crystal & space group & functional & result & experiment \\
\hline
NaCl-type aluminum phosphide & - & r²SCAN+rVV10 & calculated density 3.01 g/cc; crystal binding energy relative to isolated atoms 4.03 eV per atom; density of states at the Fermi energy 0.303 per eV per atom & AlP (F-43m): density 2.424 g/cm³; AlP (zincblende, F-43m): cohesive energy 198 kcal/mol \\
CuTaO3 & R-3c & r²SCAN+rVV10 & calculated density 8.90 g/cc; formation energy with respect to competing phases 76 meV atom⁻¹; crystal binding energy relative to isolated atoms 6.48 eV per atom & - \\